{"formula": "bare Ni(111)", "case": "surface Ni atom (bonded to 9 Ni, and to Mo of the adsorbate; 0.2 Å below the adsorbate-free surface's top heavy atom) beside the adsorbed product of the step MoCl5 → MoCl4* + Cl*, coverage 1.20 per nm²", "xc": "PBEsol ΔSCF on r2SCAN+rVV10 geometries", "remark": "its lab check passed, but had no case like this; the product may have lower forms; about the mean of a spin-split line", "Ni 2p3/2 chemical shift referenced to the substrate's own Ni 2p3/2 line [eV]": 0.39}
{"formula": "clean NiSi(010) surface (indexed in Pnma with b as the shortest axis)", "case": "surface Ni atom (bonded to 6 Si, and to Hf of the adsorbate; 1.4 Å below the adsorbate-free surface's top heavy atom; one of 2 alike) beside intact adsorbed HfI4, coverage 0.89 per nm²", "xc": "RPBE ΔSCF on r2SCAN+rVV10 geometries", "remark": "its lab check passed, but had no case like this; the thin slab distorts; the surface is metastable, as it has a lower form; partly dissociated, with a bond stretched by over 18%; at best metastable, as a reacted form is lower", "Ni 2p3/2 chemical shift referenced to the substrate's own Ni 2p3/2 line [eV]": -0.40}